DFT results

According to r²SCAN, B on Si's site with added H near the interface of SiO2 on Si(001) (model 2) (0.6 Å into the amorphous SiO2 from interface 1) (remark: one site in one model; not checked against measurements) has a defect binding energy (positive if binding is favorable) relative to H_i placed 7.0 Å inside the Si, with the Fermi energy at the VBM of Si of 1.78 eV, an Eb (relative to H_i at 7.0 Å depth in Si, EF = EV + Eg/2 of Si, positive if bound) of 2.17 eV and a binding energy relative to interstitial H at a depth of 7.0 Å in the Si (positive if bound) with the Fermi level at the Si conduction band minimum of 2.06 eV.